Calculations on Ge-doped m-ZrO2 (P21/c), 12.5 cat% Ge (stress-free, Zr28Ge4O64 SQS supercell, one configuration) with r²SCAN+rVV10 (remark: not checked against measurements; the monoclinic phase is strongly distorted) yield a smallest pseudocubic lattice constant of 5.102 Å, an intermediate axis length of the pseudocubic unit cell of 5.107 Å and a longest pseudocubic lattice constant of 5.354 Å.
Calculations on monoclinic (P21/c) Hf0.5Zr0.5O2 with Ga on 12.5% of the cation sites and compensating vacancies on 3.12% of the O sites (clamped to the polar phase's (111) plane at -2% biaxial strain, in its own lowest orientation, one quasi-random Hf14Zr14Ga4O62 cell) with LDA (remark: not checked against measurements; the monoclinic phase is strongly distorted) yield a smallest pseudocubic lattice constant of 4.999 Å, an intermediate axis length of the pseudocubic unit cell of 5.075 Å and a longest pseudocubic lattice constant of 5.266 Å.
With LDA, we obtain for monoclinic (P21/c) Hf0.5Zr0.5O2 with Be on 3.12% of the cation sites and compensating vacancies on 1.56% of the O sites (clamped to the polar phase's (111) plane at -2% biaxial strain, in its own lowest orientation, one quasi-random Zr16Hf15BeO63 cell) (remark: not checked against measurements; the monoclinic phase is strongly distorted) a smallest pseudocubic lattice constant of 5.017 Å, an intermediate axis length of the pseudocubic unit cell of 5.085 Å and a longest pseudocubic lattice constant of 5.256 Å.
With r²SCAN, we obtain for Hf0.5Zr0.5O2 with the monoclinic P21/c structure, Lu acceptors on 6.25% of the cation sublattice, O-site vacancies (1.56%) providing charge compensation (epitaxially strained to the (001) plane of the polar phase at +2% biaxial strain, in its own lowest-energy orientation, single Hf15Zr15Lu2O63 SQS) (remark: not checked against measurements) a smallest pseudocubic lattice constant of 5.161 Å, an intermediate axis length of the pseudocubic unit cell of 5.163 Å and a longest pseudocubic lattice constant of 5.377 Å.